{"formula": "amorphous InGaO_x (In/Ga = 1/5)", "case": "Ga atom (bonded to 4 O; 3.30 Å from the defect) at interstitial H (charge +1; as a hydroxyl; nearest metals Ga at 2.4 Å, Ga at 2.6 Å, Ga at 2.9 Å, Ga at 2.9 Å and In at 3.1 Å)", "xc": "r²SCAN", "remark": "not checked against measurements; a learned potential made the glass; includes a lasting rearrangement of the glass; without the cell's charged background, about 0.2 eV higher per unit of positive charge; with the core hole its sign may differ", "ΔEB(Ga 1s, initial state) with respect to the pristine-film Ga average [eV]": 0.12, "initial-state chemical shift of the Ga 1s XPS binding energy from the same atom's defect-free value [eV]": -0.01}
{"formula": "amorphous In-Ga-Zn oxide (In:Ga:Zn = 1:3:2)", "case": "Ga atom (bonded to 4 O; 3.13 Å from the defect) at an O vacancy holding two H (charge +2; as one H on metal and a hydroxyl; the missing O was bonded to 1 Ga and 3 Zn; nearest metals Zn at 1.8 Å, Zn at 1.9 Å, Ga at 2.2 Å, Zn at 2.9 Å and Ga at 3.3 Å)", "xc": "r²SCAN", "remark": "not checked against measurements; a learned potential made the glass; without the cell's charged background, about 0.2 eV higher per unit of positive charge; with the core hole its sign may differ", "ΔEB(Ga 1s, initial state) with respect to the pristine-film Ga average [eV]": 0.00, "initial-state chemical shift of the Ga 1s XPS binding energy from the same atom's defect-free value [eV]": 0.03}